Calculated properties

Mn4BeSn7 intermetallic (No. 71), middle pair / HSE03 (remark: doubtful: it includes the strain energy of another functional's geometry) / interaction energy of the pair (negative for attraction) -0.419 eV